Simulation summary

- carbon [Fd-3m, No. 227], 1/2[1-10](111) slip, in the glide set: DFT-r2SCAN magnitude of the slip vector 2.517 Å
- indium arsenide [P6<sub>3</sub>mc, No. 186], 1/3[1-100](0001) slip, in the glide set: DFT-r2SCAN magnitude of the slip vector 2.489 Å
- ruthenium [P6<sub>3</sub>/mmc, No. 194], 1/3[1-100](0001) slip, under 3% tensile strain along the plane's normal, counting the work against that constant stress: DFT-r2SCAN magnitude of the slip vector 1.561 Å